## tetragonal Ti2As (I4/mmm, tetragonal)
r2SCAN results
net spin moment: 0.0 μ_B/atom

## monoclinic PdKCs7P (Pm, monoclinic)
r2SCAN results
net spin moment: 0.0 μ_B/atom